Computed values

Within GGA-PBEsol, Mn2Co3Al [Cmmm, orthorhombic] is found to have a first-shell Al bond distance (max.) of 2.842 angstrom.